Calculated properties

Within rev-vdW-DF2, CH3CO* → CH2CO* + H* on Ru(10-15) (remark: not checked against measurements) is found to have a ΔrE for separately adsorbed species of -0.27 eV. The reaction HfCp(OMe)3 → Hf(OMe)3* + C5H5* (HfCp(OMe)3 = (cyclopentadienyl)trimethoxohafnium) on bare Mo(110) (1.12 nm² cell) was studied in rev-vdW-DF2//r2SCAN+rVV10 (remark: not checked against measurements), where its energy change of reaction from isolated reactants to adsorbed products equals -3.28 eV.